Calculated properties

1. rock-salt KBr (space group Fm-3m), (001) surface, 13.1 Å film: PET-OMat-S (machine-learned potential) surface energy 0.1 J/m²
2. (010)-oriented TiMo₈ surface (space group C2/m, monoclinic), 8.8-Å-thick slab: GGA-PBEsol surface energy 3.1 J/m²
3. (010)-oriented orthorhombic copper germanium selenide surface, 5.8-Å-thick slab: PET-MAD-S 1.6 (machine-learned potential) surface energy 0.3 J/m²
4. (010)-oriented SrMn₂F₆ surface (space group C2/m, monoclinic), 8.1-Å-thick slab: r²SCAN+rVV10 (remark: not the ground state; doubtful: it includes the strain energy of another functional's geometry) surface energy 0.5 J/m²
5. O3-NaTiS2 (space group R-3m), (11-20) surface, 13.9 Å film: LDA (remark: doubtful: it includes the strain energy of another functional's geometry) surface energy 0.8 J/m²
6. (101̄0)-oriented Hf₃Co₂Au₃ surface (space group P6̄2m, hexagonal), 18.0-Å-thick slab: HSE06 (remark: doubtful: it includes the strain energy of another functional's geometry) surface energy 2.4 J/m²
7. (100)-oriented MnCu₄S₅ surface (space group I4̄, tetragonal), 8.1-Å-thick slab: GGA-PBEsol surface energy 0.5 J/m²
8. (101)-oriented CaLa₄Y surface (space group P4/mmm, tetragonal), 10.7-Å-thick slab: GGA-PBEsol surface energy 0.9 J/m²